Computed values

H-passivated Si(100)-2×1 surface made up of H–Si–Si–H dimers, band of the Mo-Cl stretch of Cl bonded to Mo (mixed with the skeletal bend at Mo bonded to Cl, two O and Si; one mode per cell) at the reacting site after the step Si-H* + MoO2Cl2 → Si-MoO2Cl* + HCl, computational cell 1.2 nm² in area; rev-vdW-DF2 (remark: the product may have lower forms); d_avg of the bonds involved in the stretching mode 2.266 Å
amorphous SiO2 surface carrying 4.1 × 10¹⁴ OH/cm², band of the Si-O stretch of OH bonded to Si (mixed with the antisymmetric Mo-O stretch of O bonded to Mo and Si; Si-O stretch of O bonded to Mo and Si; the lower in wavenumber of 2 such; one mode per cell) at the reacting site after the step O-H* + O-MoCl4* → (O)2MoCl3* + HCl (earlier: MoCl5 binds at O-H and loses Cl as HCl), computational cell 1.5 nm² in area; rev-vdW-DF2 (remark: one small patch, and a learned potential made the glass; the product may have lower forms); d_avg of the bonds involved in the stretching mode 1.632 Å
β-Si3N4(0001) with 6.0 NH2 and 6.0 NH per nm², band of the antisymmetric N-H stretch of hydrogen-bonded NH2 bonded to Si (one mode per cell) at the reacting site before the step N-MoF5* + N2H4 → N-MoF4(NHNH2)* + HF (earlier: MoF6 binds at N-H and loses F as HF; one surface proton had also moved), 1.5 nm² cell; rev-vdW-DF2; d_avg of the bonds involved in the stretching mode 1.022 Å